Calculated properties

non-crystalline AlOF, top Al atom (originally bonded to 4 F and 2 O) carrying 1 H (the surface has 1 F fewer), for a reconstructed variant of the surface, lateral cell area 1.39 nm² by r²SCAN+rVV10 (remark: one site of one small amorphous model) → Bader net atomic charge (NAC) of Al 2.54 e, Δz of the Al atom (positive outward) 0.03 Å, smallest bond length linking the aluminum atom to the surface 1.84 Å, CN of Al to the surface (remaining bonds, excluding ligands) 5
elemental silicon, substitutional boron dopant next to cobalt at an interstitial site (B_{Si}–Co_{i}), defect charge 0, total spin 1, approximate point group C3v by r²SCAN on HSE06 geometries → net unpaired spin on all boron atoms combined 0.09 electrons, net unpaired spin on all cobalt atoms combined 1.62 electrons, net unpaired spin on all silicon atoms combined 0.30 electrons
Hf0.5Zr0.5O2 in the polar orthorhombic Pca2_1 structure with Al replacing 3.12% and Y replacing 3.12% of the cations, charge-balanced by vacancies on 1.56% of the O sites, fully relaxed Hf15Zr15AlYO63 supercell, one special quasi-random structure by LDA (remark: not checked against measurements) → a 5.198 Å, b-axis length 5.005 Å, cell parameter c 5.031 Å
a-In-Ga-O (cation ratio In:Ga = 1:5), O atom (bonded to 1 In and 2 Ga at 1.82 to 2.16 Å), defect-free quenched configuration #2 by r²SCAN (remark: such values missed their lab check; a learned potential made the glass) → ¹⁷O C_Q 6.04 MHz, asymmetry parameter η of the electric field gradient tensor 0.84
α-aluminium oxide, palladium at an interstitial site (Pd_{i}) by HSE (remark: a lower state may be missing; this method missed its lab check on levels) → zero-phonon line (ZPL) for hole capture at q = 0 4.18 eV, Franck–Condon relaxation energy on hole trapping by the 0 charge state 1.82 eV, mean energy of the phonons coupled to hole capture by a centre of charge 0 64 meV, lower limit of the Huang-Rhys parameter for hole capture at q = 0 28.3, classical hole capture barrier from the configuration coordinate diagram (initial charge 0) 0.77 eV, peak photon energy emitted if hole capture by the 0 charge state is radiative 2.36 eV
reaction MoCp(CO)2(NO)* → Mo(CO)2(NO)* + (Cp)* on Mo(110) precovered with 1.1 (Cp) per nm², supercell area of 1.75 nm² by optB88-vdW//rev-vdW-DF2 (remark: the same calculation in rev-vdW-DF2 missed its lab check on clean surfaces' barriers; DFT didn't follow the whole path) → saddle-point energy with respect to the gaseous reactant -3.40 eV
splitting of CCHCC* into co-products CHC* and C2* on the (10-15) face of ruthenium by harmonic transition-state theory on RPBE//rev-vdW-DF2 → 200 °C forward rate constant, log10(k/s⁻¹) 6.3, 300 °C forward rate constant, log10(k/s⁻¹) 7.4, 400 °C forward rate constant, log10(k/s⁻¹) 8.3, log10 k_b (s⁻¹ per site, unit coverages) at 300 °C -1.5
a-Ga-Zn-O (cation ratio Ga:Zn = 1:2), O atom (bonded to 1 Ga and 2 Zn; 1.97 Å from the defect) at interstitial H (charge +1; as a hydroxyl; nearest metals Zn at 2.3 Å, Zn at 2.4 Å, Ga at 2.5 Å, Zn at 2.5 Å and Zn at 2.6 Å) by HSE06 on r²SCAN geometries (remark: such values missed their lab check; a learned potential made the glass) → ¹⁷O C_Q 4.96 MHz
PbNbS2 (P63/mmc), r2SCAN structure by LAK → Sharvin conductance per unit area through the (0001) plane 0.134 ×10¹⁵ S/m², Sharvin conductance per unit area through the (10-10) plane 0.361 ×10¹⁵ S/m², Sharvin conductance per unit area through the (11-20) plane 0.342 ×10¹⁵ S/m², Sharvin conductance per unit area through the (10-11) plane 0.364 ×10¹⁵ S/m²
step H2O* + Br* → HBr* + OH* on the Si-terminated (112) facet of the tetragonal phase of MoSi2 by rev-vdW-DF2 → TS O···H distance (bond cleavage) 1.48 Å, H-Br bond length in the transition state (forming bond) 1.56 Å, ν‡ (magnitude of the imaginary frequency, fixed slab) 53 cm-1, net QTAIM charge on the adsorbate in the transition state -0.77 e, zero-point energy correction to the forward activation energy -0.12 eV
an isolated pair of neutral Na and Co atoms, lowest electronic state found, classical scattering by the repulsive part of the potential, by centre-of-mass energy by scalar-relativistic CCSD(T) (remark: not checked against measurements; less sure, as one determinant describes the pair poorly) → momentum transfer cross-section σ_mt at a collision energy of 3000 eV 0.331 Å²
gallium(III) phosphide (F-43m), intrinsic stacking fault (ISF) on (111), short supercell by PBEsol on r²SCAN geometries (remark: the same calculation in r2SCAN missed its lab check on alloys) → fault energy per unit area 38.6 mJ/m²
gas-phase ligand exchange Al(CH3CH(CH3)O)(CH3)2 + Zn(C2H5)2 → Al(C2H5)(CH3)2 + Zn(CH3CH(CH3)O)(C2H5) by PBE0-D3(BJ)//ωB97X-D3(BJ) (remark: not checked against measurements) → ΔH of reaction at 298 K 74.3 kJ mol⁻¹
Ni3Al (Pm-3m), interstitial H, under 1 bar of H2, if no compound forms by RPBE on rescaled r²SCAN geometries (remark: not checked against measurements; run without spin, though r2SCAN would give the crystal moments) → base-10 logarithm of the solid solubility of hydrogen at 800 °C in atoms per matrix atom -2.5
α-quartz SiO2(0001) with 9.7 geminal silanols per nm², then modified (added HCl: 4.2 per nm²), recoil ejection of H3O from the surface, kick along the outward normal to the group H3O as a whole, which has no covalent bonds to the surface and whose O is outermost, 1.44 nm² cell at 0 K by PBEsol on r²SCAN geometries (remark: not checked against measurements; it's an ion on the surface but leaves neutral, so this includes moving an electron) → E_removal (neutral H3O to infinite separation, unrelaxed) 6.42 eV
fluorosilicate glass (SiOF) with 7% F (modelled as Si36F8O68), reaction Si-F + NH3 → Si-NH2 + HF of one molecule with one Si-F bond, at one 1.58 Å bond picked for a low transition state, with the attacked Si bonded to F at 1.58, O at 1.60, O at 1.61 and O at 1.62 Å, and the leaving F to Si at 1.58 Å, the 2nd of 2 such by r²SCAN+rVV10 (remark: this method missed its lab check on reaction energies; the glass is a bond-switching model) → Gibbs energy of reaction Δ_rG (25 °C, by-product as a free gas, all partial pressures 1 bar) 0.72 eV, Gibbs energy of reaction Δ_rG (400 °C, by-product as a free gas, all partial pressures 1 bar) 0.72 eV, Gibbs energy of reaction Δ_rG (900 °C, by-product as a free gas, all partial pressures 1 bar) 0.69 eV
tetragonal P42/nmc HfO2 with Pb substituting 3.12% of the cation sites and charge-compensating vacancies on 1.56% of the O sites, fully relaxed Hf31PbO63 supercell, one special quasi-random structure by HSE06 on r²SCAN+rVV10 geometries (remark: the same calculation in r2SCAN+rVV10 missed its lab check; the tetragonal cell is distorted, and is tetragonal only on average) → E − E_Pca2_1 54.2 meV per formula unit
gaseous Cu(CO)3⁺, singlet, cation of: tricarbonylcopper by ωB97X-D3(BJ) → zero-point vibrational energy (ZPVE) 0.609 eV, smallest harmonic wavenumber 58 cm-1, highest harmonic vibrational frequency 2342 cm-1
Mg/Sn co-substituted wurtzite AlN with cation-site fractions of 12.5% Mg and 12.5% Sn, fully relaxed Al36Mg6Sn6N48 supercell, one special quasi-random structure by LDA → piezoelectrically stiffened longitudinal sound velocity along the c axis 9.30 km/s
germanium (100) surface in the 2×1 reconstruction with one chlorine atom at each end of every dimer, etch step (*Ge)2(*GeCl)GeCl + H2O(g) → (*Ge)2GeCl(OH) + *GeHCl (H2O breaking the Ge-Ge dimer bond), cell area 1.28 nm² by r²SCAN+rVV10 (remark: this method missed its lab check on barriers) → forward barrier from the adsorbed state 1.27 eV, TS energy relative to isolated reactants 0.86 eV, reverse activation energy 0.31 eV, overall energy barrier (largest rise from any state to a later one) 1.27 eV
a-InGaZnO4 (cooling rate 270 K/ps), O atom (bonded to 1 In, 1 Ga and 1 Zn; 3.85 Å from the defect) at an O vacancy holding one H (charge -1; as H on metal; the missing O was bonded to 1 In and 2 Ga; nearest metals Ga at 1.7 Å, Ga at 1.8 Å, In at 2.5 Å, Ga at 3.4 Å and Zn at 3.4 Å) by r²SCAN (remark: such values missed their lab check; a learned potential made the glass; metals trap two of the electrons, and in HSE06 such forms are almost never as stable as charge +1; includes a lasting rearrangement of the glass) → ¹⁷O C_Q 5.25 MHz, asymmetry parameter η of the electric field gradient tensor 0.73
c-indium sesquioxide, silicon dopant on an indium site next to interstitial oxygen (Si_{In}–O_{i}), charge +2, spin 1/2, on the In site with 6 O at a mean 2.19 Å, about C1 symmetry, nucleus: O with 1 O at 1.32 Å and 3 In at 2.21 to 2.49 Å, 1.32 Å from the atom with the most spin by r²SCAN on HSE06 geometries → quadrupolar coupling constant χ of oxygen-17 -14.7 MHz, N↑ − N↓ in the atom's Voronoi cell 0.314 electrons
the (401) twin boundary in β-Ga2O3 by GGA-PBEsol (remark: from thin grains and few k-points, so it can be tenths of an eV off; the two grains' band edges are offset, which narrows the gap) → highest occupied level relative to the bulk valence band maximum 0.19 eV, lowest unoccupied level measured from the bulk CBM -0.20 eV
gas-phase dissociative electron attachment e⁻ + AlH2(hmds) → AlH2⁻ + hmds, hmds: bis(trimethylsilyl)amido by ωB97M-V//ωB97X-D3(BJ) (remark: not checked against measurements) → reaction threshold energy from thermochemistry at 0 K 3.74 eV
alpha-SnO (P4/nmm), Ta on Sn's site by r²SCAN+rVV10 → r_min(Ta–O), charge state q = +2 1.96 Å, Ta dopant offset from the lattice site at q = +2 0.30 Å
H-covered GaN(0001)-2×2 with N adatoms, reaction GaCl3(g) + H* → GaCl2* + HCl(g) (exchange with a surface group; the molecule's Cl atom bonds to the surface group's H atom, and the rest of the molecule stays on the surface) at a surface N adatom, 1.05 nm² cell by r²SCAN+rVV10 (remark: not checked against measurements; the saddle may be that of another motion) → E_a (relative to the adsorbed state) 3.30 eV, E_TS relative to separated reactants -0.04 eV, reverse barrier height with respect to the products in their adsorbed state 0.00 eV, overall barrier height, largest energy difference between any state and a later, higher one, counting desorption 3.79 eV
CH3F* → CH3* + F* on Co/Si-terminated CoSi(100) by optB88-vdW//rev-vdW-DF2 (remark: not checked against measurements) → ΔE of reaction with adsorbates at infinite separation -1.72 eV
AlN(0001) surface terminated by NH2 on three quarters of the top Al and by NH3 on the remaining quarter, inhibitor layer of butylphosphonic acid (bound by BuPO3H2 → PC4H10O3* + H*), surface cell area 1.00 nm² by rev-vdW-DF2//r²SCAN+rVV10 (remark: r2SCAN+rVV10 missed its lab check on layers' densities and losses; the polar slab has an unscreened field; this layer may not form) → coverage at saturation, defined by site exhaustion or by further molecules gaining over 0.5 eV less than the first 4.0 molecules per nm²
gas-phase reaction ScCl2(NEt2) → ScCl2 + NEt2 by a collision-limit estimate on CCSD(T)//PBE0-D3(BJ) (remark: not checked against measurements) → log10 of an upper bound on the high-pressure rate constant in s⁻¹ at 200 °C -24.2, log10 of an upper bound on the high-pressure rate constant in s⁻¹ at 300 °C -16.6, log10 of an upper bound on the high-pressure rate constant in s⁻¹ at 400 °C -11.2
5-coordinated surface site of ScF3 (100), reaction Sc* + 3 F* + 3 HI(g) → Sc vacancy + ScI3(g) + 3 HF(g) at a top Sc atom (originally bonded to 5 F), 1.62 nm² supercell by RPBE//r²SCAN+rVV10 (remark: r2SCAN+rVV10 missed its lab check on which materials etch; the vacancy's form may be peculiar to r2SCAN+rVV10) → total reaction energy per atom removed 5.41 eV
β-Si3N4(0001) with 6.0 surface NH2 and 6.0 surface NH species per square nanometre, reaction N-Hf(NH2)(NMe2)2* + NH3 → N-Hf(NH2)2(NMe2)* + HNMe2 (co-reactant's ligand exchange; following N-H* + Hf(NMe2)4 → N-Hf(NMe2)3* + HNMe2 and then N-Hf(NMe2)3* + NH3 → N-Hf(NH2)(NMe2)2* + HNMe2; the grafted Hf is bonded to one NH and one NH2 of the surface), 1.50 nm² supercell by rev-vdW-DF2//r²SCAN+rVV10 (remark: not checked against measurements) → adsorption energy prior to reaction, negative for binding -0.52 eV, energy of the separated products relative to the separated reactants 0.26 eV, reaction energy from separated reactants to separated products, best site found 0.19 eV, reaction energy from separated reactants to adsorbed products, before desorption -0.14 eV, desorption energy of the volatile product 0.40 eV
cubic calcium difluoride, nickel at an interstitial site (Ni_{i}) by r²SCAN with HSE06 band edges (remark: a lower state may be missing; less sure for a partly filled d or f shell; a charge may not be stable; the host's gap may be too narrow; the guest may have taken a host atom's site) → (0/−) defect level above the top of the valence band 8.08 eV, (0/−) defect level below the bottom of the conduction band 1.37 eV, (−/2−) defect level above the top of the valence band 8.23 eV, (−/2−) defect level below the bottom of the conduction band 1.21 eV